DFT results

Within PBEsol, Co on Ga's site in beta-Ga2O3 in C2/m (octahedral Ga site, neutral) is found to have a distance from Co to O (the nearest O) of 1.91 Å, a stretching force constant between Co and O (the nearest O) of 7.2 eV/Å², a distance from Co to O (the 2nd to 4th nearest O) of 1.92 Å, a stretching force constant between Co and O (the 2nd to 4th nearest O) of 6.4 eV/Å², a distance from Co to O (the 5th to 6th nearest O) of 1.96 Å and a stretching force constant between Co and O (the 5th to 6th nearest O) of 4.4 eV/Å².
Within PBEsol, cobalt at the aluminum position in alpha-Al₂O₃ (q = -1, 3 unpaired spins) is found to have a distance from Co to O (the 3 nearest O) of 1.95 Å, a stretching force constant between Co and O (the 3 nearest O) of 7.1 eV/Å², a distance from Co to O (the 4th to 6th nearest O) of 2.13 Å and a stretching force constant between Co and O (the 4th to 6th nearest O) of 2.3 eV/Å².